First-principles data

bulk GaP (F-43m) in which Si substitutes for 6.25% of the Ga (N_Si = 1.5×10²¹ cm⁻³), periodically repeated neutral dopants, lattice constants fixed at the undoped r2SCAN values, no SOC by TASK on r2SCAN geometries (remark: the same calculation in HSE06 missed its lab check; the sampled k-points may miss some valleys) -> optical effective mass (undoped host with as many electrons in jellium) 0.395 m_e, unscreened plasma energy (undoped host with as many electrons in jellium) 2.32 eV
2H-phase MoTe2 (P63/mmc) with 1% Sb-for-Te substitution (dopant concentration 2.6×10²⁰ cm⁻³), layered bulk, periodic dopants (q = 0), undoped r2SCAN+rVV10 cell, w/o SOC by LAK on r2SCAN+rVV10 geometries (remark: the same calculation in HSE06 missed its lab check) -> optical effective mass (undoped host with as many holes in rigid bands) 1.13 m_e, unscreened plasma energy (undoped host with as many holes in rigid bands) 0.562 eV
AlAs (F-43m) with C replacing 3.12% of the As atoms (6.8×10²⁰ cm⁻³), periodically repeated neutral dopants, lattice constants fixed at the undoped r2SCAN values, no SOC by HSE06 on r2SCAN geometries (remark: this method missed its lab check) -> optical effective mass (undoped host with as many holes in rigid bands) 0.531 m_e, unscreened plasma energy (undoped host with as many holes in rigid bands) 1.33 eV
InAlP2 (P-4m2) with 6.25% of the P sites occupied by C (1.4×10²¹ cm⁻³), ordered alloy phase, periodic dopants in the neutral charge state, undoped r2SCAN lattice vectors, spin-orbit effects omitted by TASK on r2SCAN geometries (remark: the same calculation in HSE06 missed its lab check) -> optical effective mass (undoped host with as many holes in rigid bands) 0.676 m_e, unscreened plasma energy (undoped host with as many holes in rigid bands) 1.67 eV
bulk BAs (F-43m) in which Ge substitutes for 6.25% of the B (N_Ge = 2.3×10²¹ cm⁻³), periodically repeated neutral dopants, lattice constants fixed at the undoped r2SCAN values, no SOC by HSE06 on r2SCAN geometries (remark: this method missed its lab check) -> optical effective mass (undoped host with as many electrons in rigid bands) 0.392 m_e, unscreened plasma energy (undoped host with as many electrons in rigid bands) 2.83 eV
anatase TiO2 (I41/amd) with Sb on 3.12% of the Ti sites (9.1×10²⁰ cm⁻³), periodic array of neutral dopants, at the undoped r2SCAN lattice, no spin-orbit coupling by r2SCAN (remark: the same calculation in HSE06 missed its lab check) -> optical effective mass (undoped host with as many electrons in rigid bands) 0.878 m_e, unscreened plasma energy (undoped host with as many electrons in rigid bands) 1.20 eV
bulk AlP (F-43m) in which Te substitutes for 6.25% of the P (N_Te = 1.5×10²¹ cm⁻³), periodically repeated neutral dopants, lattice constants fixed at the undoped r2SCAN values, no SOC by LAK on r2SCAN geometries (remark: the same calculation in HSE06 missed its lab check) -> optical effective mass (undoped host with as many electrons in rigid bands) 0.484 m_e, unscreened plasma energy (undoped host with as many electrons in rigid bands) 2.08 eV
Si3Ge (P-4m2) doped with bismuth to 3.8×10²⁰ cm⁻³ (3.12% of the germanium sites), ordered alloy phase, periodic dopants in the neutral charge state, undoped r2SCAN lattice vectors, spin-orbit effects omitted by TASK on r2SCAN geometries (remark: the same calculation in HSE06 missed its lab check; the sampled k-points may miss some valleys) -> optical effective mass (undoped host with as many electrons in jellium) 0.431 m_e, unscreened plasma energy (undoped host with as many electrons in jellium) 1.10 eV
HfS2 (P-3m1) with 2.08% Cl substitution for S (6.2×10²⁰ cm⁻³), layered bulk, periodic dopants (q = 0), undoped r2SCAN+rVV10 cell, w/o SOC by r2SCAN on r2SCAN+rVV10 geometries (remark: the same calculation in HSE06 missed its lab check) -> optical effective mass (undoped host with as many electrons in rigid bands) 0.698 m_e, unscreened plasma energy (undoped host with as many electrons in rigid bands) 1.11 eV
bulk AlAs (F-43m) in which Si substitutes for 6.25% of the Al (N_Si = 1.4×10²¹ cm⁻³), periodically repeated neutral dopants, lattice constants fixed at the undoped r2SCAN values, no SOC by r2SCAN (remark: the same calculation in HSE06 missed its lab check) -> optical effective mass (undoped host with as many electrons in rigid bands) 0.440 m_e, unscreened plasma energy (undoped host with as many electrons in rigid bands) 2.07 eV
Si3Ge (P-4m2) doped with zinc to 7.5×10²⁰ cm⁻³ (6.25% of the germanium sites), ordered alloy phase, periodic dopants in the neutral charge state, undoped r2SCAN lattice vectors, spin-orbit effects omitted by r2SCAN (remark: the same calculation in HSE06 missed its lab check) -> optical effective mass (undoped host with as many holes in rigid bands) 0.373 m_e, unscreened plasma energy (undoped host with as many holes in rigid bands) 2.36 eV
anatase TiO2 (I41/amd) with Ta at 3.12% of the Ti positions and a dopant density of 9.1 × 10²⁰ /cm³, periodically repeated neutral dopants, lattice constants fixed at the undoped r2SCAN values, no SOC by r2SCAN (remark: the same calculation in HSE06 missed its lab check) -> optical effective mass (undoped host with as many electrons in rigid bands) 0.878 m_e, unscreened plasma energy (undoped host with as many electrons in rigid bands) 1.20 eV
Sn-substituted cubic BN (F-43m) ([Sn] = 5.3×10²¹ cm⁻³, 6.25% of B sites), periodically repeated neutral dopants, lattice constants fixed at the undoped r2SCAN values, no SOC by LAK on r2SCAN geometries (remark: the same calculation in HSE06 missed its lab check) -> optical effective mass (undoped host with as many electrons in rigid bands) 0.487 m_e, unscreened plasma energy (undoped host with as many electrons in rigid bands) 3.88 eV
Si3Ge (P-4m2) with Sb on 1.56% of the Ge sites (1.9×10²⁰ cm⁻³), ordered alloy, periodic array of neutral dopants, at the undoped r2SCAN lattice, no spin-orbit coupling by LAK on r2SCAN geometries (remark: the same calculation in HSE06 missed its lab check) -> optical effective mass (undoped host with as many electrons in rigid bands) 0.443 m_e, unscreened plasma energy (undoped host with as many electrons in rigid bands) 0.766 eV